Computed values

A-lanthana, Sb dopant on a La site (Sb(La)), charge -1, spin 1/2, about Cs symmetry, nucleus: Sb with 3 O at 2.04 to 2.17 Å, part of the defect and with the most spin by HSE06 hybrid DFT (remark: this charge is never the stable one) -> f-projected spin magnetization within the atom's PAW sphere 0.002 electrons
beta-Ga2O3 (C2/m), Sr on Ga's site, charge +2, spin 3/2, on the Ga site with 6 O at a mean 2.00 Å, about Cs symmetry, nucleus: Sr with 7 O at 2.33 to 2.76 Å, part of the defect, 2.38 Å from the atom with the most spin by HSE06 hybrid DFT (remark: a lower, rearranged state exists; a state with opposed spins is lower; the ground state is unsure) -> f-projected spin magnetization within the atom's PAW sphere 0.003 electrons
monoclinic zirconium dioxide, Ga-C pair (Ga(Zr)–C(O)), charge +2, spin 1/2, on the O site with 3 Zr at a mean 2.09 Å, about C1 symmetry, nucleus: Zr with 6 O at 2.02 to 2.28 Å and 1 C at 2.68 Å, 2.68 Å from the atom with the most spin by HSE06 hybrid DFT -> f-projected spin magnetization within the atom's PAW sphere 0.001 electrons